We ran DFT (PBE) on Mn₆IrFeN₂ (space group Fm3̄m) and found that its volume per atom is 10.5 Å3/atom.